LDA on r2SCAN+rVV10 geometries gives an unsupported 6-cation-layer HfO2 (-111) slab cleaved from the monoclinic P21/c phase (bare, doped with 1 Y for Hf and 1 interstitial H per 44 Å² cell, dopants in the second cation layer) (remark: the same calculation in r2SCAN+rVV10 missed its lab check) a segregation energy of Y dopants from mid-film sites (negative if energetically favourable) of 0.003 eV per Y.